Simulation summary

clean NiSi(010) surface (indexed in Pnma with b as the shortest axis), Si atom (in C3H10NSi; bonded to N and 3 C) of reacted SiMe3(NHSiMe3) (split into C3H9Si (on Si) and C3H10NSi (on Si)), 0.44 nm⁻² coverage by r²SCAN+rVV10 (remark: the thin slab distorts; the surface is metastable, as it has a lower form; other products may be lower) → bond length Si-N 1.75 Å, shortest bond length Si-C 1.86 Å, longest bond length Si-C 1.87 Å, height above the adsorbate-free surface's top heavy atom 3.2 Å